DFT results

single Co adatom on Cu-substituted Ta(110) (Cu in 1/4 of the top layer) | transition-state theory on r2SCAN+rVV10 (remark: not checked against measurements; the adatom is metastable, as it's lower once it enters or rearranges the surface; functionals disagree on its spin; the added element's arrangement is assumed; the prefactor is assumed, and may be tenfold off) | rate per path of the adatom exchange mechanism with a surface-layer atom at 25 °C 92 s⁻¹ | rate per path of the adatom exchange mechanism with a surface-layer atom at 100 °C 13000 s⁻¹ | rate per path of the adatom exchange mechanism with a surface-layer atom at 250 °C 3.8e+06 s⁻¹ | rate per path of the adatom exchange mechanism with a surface-layer atom at 400 °C 8.9e+07 s⁻¹
individual Re atom on the (110) surface of Cu | transition-state theory on PBEsol with r2SCAN+rVV10's prefactor (remark: the same calculation in r2SCAN+rVV10 missed its lab check on barriers; the adatom is metastable, as it's lower once it enters or rearranges the surface; functionals disagree on its spin; the prefactor is assumed, and may be tenfold off) | rate per path of the adatom exchange mechanism with a surface-layer atom at 25 °C 1.3e+10 s⁻¹ | rate per path of the adatom exchange mechanism with a surface-layer atom at 100 °C 3.9e+10 s⁻¹ | rate per path of the adatom exchange mechanism with a surface-layer atom at 250 °C 1.4e+11 s⁻¹
a single Nb adatom on Mo(100) | transition-state theory on PBEsol (remark: the same calculation in r2SCAN+rVV10 missed its lab check on barriers; the prefactor is assumed, and may be tenfold off) | rate per path of the adatom exchange mechanism with a surface-layer atom at 25 °C 5.3e-14 s⁻¹ | rate per path of the adatom exchange mechanism with a surface-layer atom at 100 °C 8.1e-09 s⁻¹ | rate per path of the adatom exchange mechanism with a surface-layer atom at 250 °C 0.0066 s⁻¹ | rate per path of the adatom exchange mechanism with a surface-layer atom at 400 °C 13 s⁻¹
lone V ad-atom on Fe(100) | transition-state theory on RPBE (remark: the same calculation in r2SCAN+rVV10 missed its lab check on barriers; functionals disagree on its spin; the prefactor is assumed, and may be tenfold off) | rate per path of the adatom exchange mechanism with a surface-layer atom at 25 °C 0.44 s⁻¹ | rate per path of the adatom exchange mechanism with a surface-layer atom at 100 °C 160 s⁻¹ | rate per path of the adatom exchange mechanism with a surface-layer atom at 250 °C 140000 s⁻¹ | rate per path of the adatom exchange mechanism with a surface-layer atom at 400 °C 6e+06 s⁻¹